{"compound": "Ag₆CdTe₄", "space_group": "I4̄2m", "method": "r2SCAN+rVV10", "permittivity at 633 nm (ε1)": 16, "permittivity at 633 nm (ε2)": 9.9}